Simulation summary

## ScLuO3 (R-3c)
SevenNet-l3i5+D3(BJ) (machine-learned potential) results
lowest zone-center optical phonon frequency (negative if imaginary): -253.1 cm⁻¹

## MnRuFeAl (F-43m)
DFT (PBEsol) results
remark: not the ground state
lowest zone-center optical phonon frequency (negative if imaginary): 241.5 cm⁻¹

## Pb3S2Se (C2/c)
DFT (PBEsol) results
lowest zone-center optical phonon frequency (negative if imaginary): 38.94 cm⁻¹

## tetragonal PtS, (001) plane strained biaxially by +1.5%
r2SCAN meta-GGA results
lowest zone-center optical phonon frequency (negative if imaginary): 107.2 cm⁻¹

## BaPbSeTe (R3m)
PET-MAD-S 1.6 (machine-learned potential) results
lowest zone-center optical phonon frequency (negative if imaginary): 39.50 cm⁻¹

## Nb2RuAg3 (P63/mmc)
PET-OMat-S (machine-learned potential) results
lowest zone-center optical phonon frequency (negative if imaginary): -73.51 cm⁻¹

## SrCuGe3 (I4mm)
DFT (PBEsol) results
lowest zone-center optical phonon frequency (negative if imaginary): 95.29 cm⁻¹

## Ba3RuO5 (Immm)
MACE-MPA-0 (machine-learned potential) results
lowest zone-center optical phonon frequency (negative if imaginary): 24.15 cm⁻¹

## FeCo8 (I4/mmm)
DFT (PBEsol) results
lowest zone-center optical phonon frequency (negative if imaginary): 172.9 cm⁻¹

## Pb5Ge3O8 (Cm)
MACE-MPA-0 (machine-learned potential) results
lowest zone-center optical phonon frequency (negative if imaginary): -235.5 cm⁻¹

## CaLaIrCo (Amm2)
PET-OMat-S (machine-learned potential) results
lowest zone-center optical phonon frequency (negative if imaginary): 57.41 cm⁻¹

## TaPd7 (C2/m)
SevenNet-l3i5 (machine-learned potential) results
lowest zone-center optical phonon frequency (negative if imaginary): 79.18 cm⁻¹

## Nb2CoIrPt8 (P-4m2)
SevenNet-l3i5 (machine-learned potential) results
lowest zone-center optical phonon frequency (negative if imaginary): -87.02 cm⁻¹

## icosahedral boron arsenide (B6As), [0001]–[11-20] shear strain: +1.5%
DFT (PBEsol) results
lowest zone-center optical phonon frequency (negative if imaginary): 222.9 cm⁻¹
mean high-frequency relative permittivity: 7.755
n∞ (orientational average): 2.785

## NbGe7C8 (P3m1)
PET-OMat-S (machine-learned potential) results
lowest zone-center optical phonon frequency (negative if imaginary): 52.90 cm⁻¹

## LaHgGa (P6_3/mmc)
DFT (PBEsol) results
lowest zone-center optical phonon frequency (negative if imaginary): -131.5 cm⁻¹

## C26H28N4O2 (P21/c), at 1 GPa
r²SCAN+D3(BJ) results
lowest zone-center optical phonon frequency (negative if imaginary): 21.01 cm⁻¹

## BaCaAsBr (R-3m)
SevenNet-0 (machine-learned potential) results
lowest zone-center optical phonon frequency (negative if imaginary): 38.68 cm⁻¹

## CoNi2Sn (P4/mmm)
PET-OMat-S (machine-learned potential) results
lowest zone-center optical phonon frequency (negative if imaginary): 131.3 cm⁻¹

## TaCoPtAl5 (Pmm2)
SOGGA11 results
lowest zone-center optical phonon frequency (negative if imaginary): 73.50 cm⁻¹

## Zn3HfRh8 (P3m1)
DFT (PBEsol) results
lowest zone-center optical phonon frequency (negative if imaginary): -73.82 cm⁻¹

## Hf3NiP (Cmcm)
DFT (PBEsol) results
lowest zone-center optical phonon frequency (negative if imaginary): 61.55 cm⁻¹

## Ru7Si2O12 (C2/c)
DFT (PBEsol) results
lowest zone-center optical phonon frequency (negative if imaginary): 12.99 cm⁻¹

## TaCo3Al2 (P4/mmm)
DFT (PBEsol) results
lowest zone-center optical phonon frequency (negative if imaginary): 115.3 cm⁻¹

## SrPb4O5 (C2/m)
MACE-MPA-0 (machine-learned potential) results
lowest zone-center optical phonon frequency (negative if imaginary): 22.31 cm⁻¹

## V4MnRu (P4/mmm)
MACE-MPA-0 (machine-learned potential) results
lowest zone-center optical phonon frequency (negative if imaginary): 122.7 cm⁻¹

## FeCo2Pd5 (Cmmm)
SevenNet-0 (machine-learned potential) results
lowest zone-center optical phonon frequency (negative if imaginary): 48.73 cm⁻¹

## SrZnC2O6 (R-3)
r²SCAN+D3(BJ)-ATM results
lowest zone-center optical phonon frequency (negative if imaginary): 75.33 cm⁻¹
mean high-frequency relative permittivity: 2.852
n∞ (orientational average): 1.689
Δn (ne − no): -0.194

## Cs2WO3 (P-62c)
r2SCAN meta-GGA results
lowest zone-center optical phonon frequency (negative if imaginary): 33.30 cm⁻¹

## EuCo4Sb3 (P4/mmm)
MACE-MPA-0 (machine-learned potential) results
lowest zone-center optical phonon frequency (negative if imaginary): 61.09 cm⁻¹

## In3Ga2P2Sb3 (R3m)
PET-OMat-S (machine-learned potential) results
lowest zone-center optical phonon frequency (negative if imaginary): 27.43 cm⁻¹

## CuAgPtNiAl4 (Pmmm)
PET-OMat-S (machine-learned potential) results
lowest zone-center optical phonon frequency (negative if imaginary): 43.95 cm⁻¹